MACE-MPA-0 (machine-learned potential) gives Y2Sc3N5 [C2/m, #12] a bulk modulus B_0 of 190 GPa.